DFT results

At the ωB97M-V//ωB97X-D3(BJ) level, the encounter complex of SiCl3(CH2CH2CH3) and Si(OH)(OSiH3)3 on the gas-phase pathway to Si(OSiH3)3(OSiCl2(CH2CH2CH3)) and HCl (singlet; second reactant: a molecular model of a lone silanol; surface modeled: silica) (remark: not checked against measurements) shows a relative enthalpy ΔH at 298 K (isolated reactants taken as zero) of -25.3 kJ/mol.
At the ωB97M-V//ωB97X-D3(BJ) level, an intermediate in the gas-phase ligand metathesis WO2Cl2 + AlI3 → WO2ClI + AlClI2 (spin multiplicity 1, containing both the breaking and the forming bonds) (remark: not checked against measurements) shows a relative enthalpy ΔH at 298 K (isolated reactants taken as zero) of -44.9 kJ/mol.